{"formula": "4H-silicon carbide", "sg": "P6_3mc, hexagonal", "case": "complex formed by substitutional magnesium on the silicon site and substitutional nitrogen on the carbon site, 4H polytype, charge -1, on the Si site with 4 C at 1.88 to 1.89 Å and the C site with 4 Si at 1.88 to 1.90 Å, atom: Mg with 3 C at 2.07 to 2.09 Å and 1 N at 2.09 Å, part of the defect", "xc": "r2SCAN ΔSCF", "remark": "such values missed their lab check, which had only other elements; the frozen core may make Mg's shifts 10 to 20% too large", "Mg 2p core-level shift with respect to Mg_Si in the -2 charge state [eV]": 0.99, "initial-state component of the Mg 2p XPS chemical shift, referenced to magnesium substituting for silicon in the -2 charge state [eV]": 0.90, "core-hole screening contribution to the Mg 2p binding-energy shift with respect to substitutional Mg_Si with charge -2 [eV]": 0.09}